First-principles data

| Compound | Space group | Case | Functional | Result |
|---|---|---|---|---|
| Al4InAsPSb3 | P1 | P1 ordering, 80% unlike pairs | HSE | cell volume per atom 26.9 Å^3/atom |
| BiCu2Mg2Sb | P-4m2 | - | GGA-PBEsol | density of electronic states g(E) within roughly 0.4 eV on either side of the Fermi level 0.167 states/eV per atom; VRH shear modulus G 35.01 GPa; Young's modulus E in the Hill approximation 89.87 GPa; C11 115.6 GPa; C12 43.02 GPa; C13 49.37 GPa |
| FeBiNa2O4 | P2/m | - | GGA-PBEsol | formation energy -1.34 eV per atom |
| Pd2AsTe3 | P-3m1 | - | r²SCAN | ρ_calc 7.907 g/cm³; avg. NN distance r_NN 2.642 angstrom; cell parameter a 8.035 angstrom; lattice constant c 5.038 angstrom; mean bond length between the As site and its 3 nearest neighbours 2.596 angstrom |